First-principles data

formula, symmetry, case, theory, result
La3AgSiS7, "P63, #173", "silicon on the sulfur site (Si_S), 6c (0.09, 0.26, 0.52)", HSE, charge-state transition level (+3/+2) referenced to the VBM 0.54 eV; charge-state transition level (+3/+2) under the CBM 2.26 eV; charge-state transition level (+2/0) referenced to the VBM 1.58 eV; charge-state transition level (+2/0) under the CBM 1.22 eV; charge-state transition level (0/-1) referenced to the VBM 2.17 eV; charge-state transition level (0/-1) under the CBM 0.63 eV
diberyllium carbide (Be2C), "Fm-3m, #225", lithium at the beryllium position (Li_Be), DD-RSH-CAM, charge-state transition level (0/-1) referenced to the VBM 0.05 eV; charge-state transition level (0/-1) under the CBM 2.02 eV